DFT results

compound	symmetry	method	result
Ge₂Sb₂S₅	P-3m1	optB86b-vdW	net moment 0.00 μB per atom
SbAs(1 0 0)	Pnma	r2SCAN+rVV10	ionization potential 4.35 eV